First-principles data

DFT (PBEsol) predicts that YFeSi in Pnma (remark: the magnetic order is undecided) has a magnetic moment of 0.0 μB/atom. r2SCAN meta-GGA predicts that Mn14CoGe in Pm-3m has a magnetic moment of 0.6 μB/atom. r2SCAN+U gives NiTcO3 in R-3 (remark: the magnetic order is undecided) a magnetic moment of 0.0 μB/atom. r2SCAN meta-GGA predicts that ScTa2CoOs4B2 in P4/mbm (remark: the magnetic order is undecided) has a magnetic moment of 0.0 μB/atom. r2SCAN meta-GGA predicts that Y6Mn3Ni7Ga2 in C2/m has a magnetic moment of 0.0 μB/atom. r2SCAN meta-GGA predicts that SrTi3Au5 in Imma has a magnetic moment of 0.0 μB/atom. r2SCAN meta-GGA predicts that ZrVGe2 in Immm has a magnetic moment of 0.0 μB/atom. r2SCAN+rVV10 gives LaBiSnS5 in Pnma a magnetic moment of 0.0 μB/atom. r2SCAN+rVV10 predicts that LiCuIn2Te4 in I-4 has a magnetic moment of 0.0 μB/atom. r2SCAN meta-GGA gives Zr3Co3GeSi2 in P-62m a magnetic moment of 0.0 μB/atom. r2SCAN+rVV10 gives PtCu2P2 in P-3m1 a magnetic moment of 0.0 μB/atom. r2SCAN+U predicts that MgW2O6 in Pbcn (remark: the magnetic order is undecided) has a magnetic moment of 0.2 μB/atom. r2SCAN+U gives ordered In0.5Ga0.5VO3 in Pna21 a magnetic moment of 0.0 μB/atom. r2SCAN meta-GGA predicts that Ca8Co3MnGa4As4O12 in P-42m (remark: the magnetic order is undecided) has a magnetic moment of 0.1 μB/atom. r2SCAN meta-GGA predicts that InSe in I4/mmm has a magnetic moment of 0.0 μB/atom. r2SCAN meta-GGA gives YNbF6 in R3 a magnetic moment of 0.0 μB/atom.